Simulation summary

| crystal | symmetry | system | theory | remark | result |
|---|---|---|---|---|---|
| pristine Mo(110) | - | F atom (in C4F4; bonded to C, and to Mo of the surface; one of 2 alike) of reacted hexafluorobutadiene (split into C4F4 (on Mo) and 2 × F (on Mo)), adsorbed at a surface density of 0.89 × 10¹⁴ per cm² | r2SCAN on r2SCAN+rVV10 geometries | other products may be lower | atoms-in-molecules (AIM) charge on F in the ground state -0.64 e; Bader charge on F in the core-hole state, including the charge of the hole -0.01 e; adsorbate Bader electron gain in the core-hole state (overstates charge transfer) 0.64; peak-to-peak variation of the initial-state fluorine 1s shift among like atoms 0.15 eV |
| clean C54 TiSi2(001) surface | - | F atom (bonded to Si and Ti of the surface; one of 2 alike) of reacted octafluorocyclobutane (split into F (on Ti), C4F5 (on Ti) and 2 × F (on Si and Ti)), adsorbed at a surface density of 0.64 × 10¹⁴ per cm² | r2SCAN on r2SCAN+rVV10 geometries | the thin slab distorts; the surface is metastable, as it has a lower form; other products may be lower | atoms-in-molecules (AIM) charge on F in the ground state -0.87 e; Bader charge on F in the core-hole state, including the charge of the hole -0.12 e; adsorbate Bader electron gain in the core-hole state (overstates charge transfer) 0.30; peak-to-peak variation of the initial-state fluorine 1s shift among like atoms 0.07 eV |
| amorphous Al2O3 bearing 7.2 OH groups per square nanometer | - | F atom (bonded to C; one of 6 alike) of intact adsorbed hexafluoroacetylacetone (enol), adsorbed at a surface density of 0.90 × 10¹⁴ per cm² | r2SCAN on r2SCAN+rVV10 geometries | one small patch, and a learned potential made the glass; the surface is metastable, as it has a lower form | atoms-in-molecules (AIM) charge on F in the ground state -0.66 e; Bader charge on F in the core-hole state, including the charge of the hole 0.07 e; adsorbate Bader electron gain in the core-hole state (overstates charge transfer) 0.10; peak-to-peak variation of the initial-state fluorine 1s shift among like atoms 0.38 eV |
| m-HfO2 | - | complex formed by F at an interstitial site and F substituting for O, charge 0, on the O site with 3 Hf at 2.04 to 2.14 Å, atom: F with 1 F at 2.21 Å, 3 Hf at 2.24 to 2.47 Å and 7 O at 2.36 to 2.85 Å, part of the defect | r2SCAN meta-GGA | - | QTAIM atomic charge of F in the ground state -0.80 e |
| F-terminated amorphous SiO2 (4.1 F nm⁻²) | - | surface F atom (bonded to Si, and to Al of the adsorbate; 0.5 Å below the adsorbate-free surface's top heavy atom) beside reacted AlMe3 (split into C2H6Al (on F and O) and CH3 (on Si)), adsorbed at a surface density of 0.69 × 10¹⁴ per cm² | r2SCAN on r2SCAN+rVV10 geometries | one small patch, and a learned potential made the glass; the surface is metastable, as it has a lower form; other products may be lower | atoms-in-molecules (AIM) charge on F in the ground state -0.87 e; Bader charge on F in the core-hole state, including the charge of the hole -0.06 e |
| OH-terminated MgO(111) with a bridging OH density of 13.1 nm⁻² | - | F atom (in C2F3O2; bonded to C; accepting an H bond from O; one of 3 alike) of the adsorbed product of the step OH* + CF3COOH → O2CCF3* + H2O, adsorbed at a surface density of 1.09 × 10¹⁴ per cm² | r2SCAN on r2SCAN+rVV10 geometries | the product may have lower forms | atoms-in-molecules (AIM) charge on F in the ground state -0.67 e; Bader charge on F in the core-hole state, including the charge of the hole 0.06 e; adsorbate Bader electron gain in the core-hole state (overstates charge transfer) 0.09; peak-to-peak variation of the initial-state fluorine 1s shift among like atoms 0.24 eV |
| Cu | Fm-3m, No. 225 | F at an interstitial site, most stable position, F coordination: 6 Cu | r2SCAN meta-GGA | - | Bader charge on F -0.80 e; Bader atomic volume of fluorine 8.0 Å3 |
| bare NiAl (110) substrate | - | F atom (in C4F4; bonded to C; F-C 1.31 Å; one of 2 alike) of reacted hexafluorobutadiene (split into 2 × F (on Al) and C4F4 (on Al and Ni)), adsorbed at a surface density of 1.08 × 10¹⁴ per cm² | r2SCAN on r2SCAN+rVV10 geometries | other products may be lower | atoms-in-molecules (AIM) charge on F in the ground state -0.64 e; Bader charge on F in the core-hole state, including the charge of the hole 0.05 e; adsorbate Bader electron gain in the core-hole state (overstates charge transfer) 0.67; peak-to-peak variation of the initial-state fluorine 1s shift among like atoms 0.22 eV |
| one additional F atom incorporated in an amorphous WSi2 matrix | - | in one cell, at the highest saddle of the easiest endless path, with nearby atoms Si 1.76, Si 1.98, W 2.45 Å away | r2SCAN meta-GGA | a learned potential made the glass | Bader charge on F -0.98 e; partial atomic volume Ω_F (rough estimate) 14.8 Å3; largest displacement of any host atom (here Si) 0.88 Å |
| OH/4H-SiC(0001) (1 OH on every top-layer Si) | - | F atom (bonded to Hf; accepting an H bond from O; one of 3 alike) of intact adsorbed HfF4, adsorbed at a surface density of 1.02 × 10¹⁴ per cm² | r2SCAN on r2SCAN+rVV10 geometries | an idealized termination | atoms-in-molecules (AIM) charge on F in the ground state -0.73 e; Bader charge on F in the core-hole state, including the charge of the hole 0.02 e; adsorbate Bader electron gain in the core-hole state (overstates charge transfer) 0.14 |
| bare TiN (100) substrate | - | F atom (bonded to Si, and to Ti of the surface; one of 4 alike) of intact adsorbed SiF4, adsorbed at a surface density of 0.86 × 10¹⁴ per cm² | r2SCAN on r2SCAN+rVV10 geometries | - | atoms-in-molecules (AIM) charge on F in the ground state -0.84 e; Bader charge on F in the core-hole state, including the charge of the hole -0.09 e; adsorbate Bader electron gain in the core-hole state (overstates charge transfer) 0.40 |
| β-Si3N4(0001) (6.0 NH2/nm², 6.0 NH/nm²) | - | F atom (bonded to Ti; accepting an H bond from N; one of 2 alike) of intact adsorbed TiF4, adsorbed at a surface density of 0.67 × 10¹⁴ per cm² | r2SCAN on r2SCAN+rVV10 geometries | - | atoms-in-molecules (AIM) charge on F in the ground state -0.65 e; Bader charge on F in the core-hole state, including the charge of the hole 0.03 e; adsorbate Bader electron gain in the core-hole state (overstates charge transfer) 0.24; peak-to-peak variation of the initial-state fluorine 1s shift among like atoms 0.22 eV |